| compound | symmetry | system | experiment | functional | remark | result |
|---|---|---|---|---|---|---|
| trigonal Al$_{2}$Ga$_{6}$Se$_{5}$S$_{3}$ | P3m1 | - | - | evGW0@r²SCAN | - | theoretical E$_{g}$ 2.1 eV |
| hexagonal Mn$_{2}$Pu | P6$_{3}$/mmc | - | - | DFT-LDA | doubtful | density of states N(E) averaged over approximately E$_{F}$ ± 0.4 eV 1.991 states/eV per atom; spin polarization near E$_{F}$ 41.52 %; max. atomic spin moment m$_{s}$ 3.518 μB |
| monoclinic C$_{4}$H$_{16}$Cl$_{4}$FeN$_{2}$ | P2$_{1}$/c | - | - | TM | - | magnetization M 0.1 μ_B/atom |
| Ba5YC6 | C2/m | - | - | DFT (PBEsol) | doubtful: the result may have an error that comes from the set-up or the analysis | longest Ba bond length in the first coordination shell 3.153 Å |
| monoclinic SnMo$_{4}$STe$_{9}$ | Cm | - | - | hybrid DFT (HSE06) | doubtful: it includes the strain energy of another functional's geometry | E$_{form}$ -0.3 eV/atom |
| ferrocene (C$_{10}$H$_{10}$Fe) | P2$_{1}$/c | pressure: 2 GPa | - | PET-OMAD-S+D3(BJ) (machine-learned potential) | - | volume per atom 8 A^3/atom |
| CuNi | Pmma | - | - | DFT (r2SCAN) | doubtful | mean Fermi velocity ⟨v$_{F}$⟩ 2.281 10⁵ m/s |
| monoclinic AgCo$_{4}$Ir$_{3}$ | Cm | - | - | DFT (PBEsol) | - | E$_{form}$ 0.2 eV/atom |
| 4H-ZnS | P63mc | -2% uniaxial strain along [1-100] | unstrained ZnS (4H, P63mc): band gap = 3.85 eV | DFT (PBEsol) | - | theoretical E$_{g}$ 2.1 eV |
| trigonal AlBN$_{2}$ | P3m1 | - | - | QSGW | - | theoretical minimum direct band gap 7.517 eV |
| tetragonal ZnRu$_{3}$Si$_{2}$ | P4/mmm | - | - | DFT (PBEsol) | - | E$_{form}$ -0.5 eV/atom |
| monoclinic CuPt | C2/m | - | - | DFT (r2SCAN) | - | density of states N(E) averaged over approximately E$_{F}$ ± 0.2 eV 0.577 states/eV per atom; mean Fermi velocity ⟨v$_{F}$⟩ 4.387 10⁵ m/s; ΔE relative to Pmmn -29.13 meV per atom |
| rhombohedral ZnHg$_{4}$SeTe$_{4}$ | R3m | uniaxially strained by -0.5% along [0001] | - | GAM | doubtful: the differences between the cells may be largely numerical noise or rounding | total energy per atom referenced to zero strain 0.170 meV per atom |
| monoclinic Co$_{3}$FeTi$_{12}$ | C2/m | (001) plane strained biaxially by -3% | - | PET-OMat-S (machine-learned potential) | - | volume per atom 14 A^3/atom |
| tetragonal Y$_{2}$P | P4/nmm | - | - | rMS-RPBEl | - | volume per atom 24 A^3/atom |
| SbInO3 | Pnma | - | - | DFT (r2SCAN) | - | E$_{form}$ -1.6 eV/atom |
| cubic InSn$_{3}$N | Pm$\bar{3}$m | - | - | PET-OMAD-S (machine-learned potential) | - | bulk modulus K 64 GPa |
| rhombohedral Hg$_{3}$Cd$_{2}$S$_{5}$ | R3m | - | - | hybrid DFT (HSE06) | - | theoretical minimum direct band gap 0.928 eV |
| trigonal PtNbHfS$_{6}$ | P3m1 | - | - | SCAN+rVV10 | - | reflectivity at 589 nm 35.66 %; real refractive index (589 nm) 3.727; extinction coefficient κ (λ = 589 nm) 0.909; real refractive index (193 nm) 2.298; extinction coefficient κ (λ = 193 nm) 1.742 |
| hexagonal Ru$_{6}$TiGe$_{6}$ | P6/mmm | at the lattice parameters of TiCo$_{6}$Ge$_{6}$ | - | hybrid DFT (HSE06) | - | magnetization M 0.3 μ_B/atom |
| KAc2OsSe6 | Fm-3m | - | - | DFT (r2SCAN) | - | density of states N(E) averaged over approximately E$_{F}$ ± 0.2 eV 0.316 states/eV per atom; spin polarization near E$_{F}$ -70.52 %; max. atomic spin moment m$_{s}$ 1.626 μB |
| orthorhombic Al$_{2}$YLaO$_{6}$ | Imm2 | - | - | LAK | - | effective mass of electrons 0.77 m_e |
| Na2Au2SeS5 | C2 | - | - | DFT (r2SCAN) | - | harmonic average of the effective mass of holes over crystal directions 1.202 m_e |
| orthorhombic CoZrGe | Pnma | (001) plane strained biaxially by +1% | - | DFT (r2SCAN) | - | density of states N(E) averaged over approximately E$_{F}$ ± 0.4 eV 0.671 states/eV per atom; total energy per atom referenced to zero strain 2.503 meV per atom; average in-plane stress (σ$_{xx}$ + σ$_{yy}$)/2 (tensile > 0) 2.521 GPa |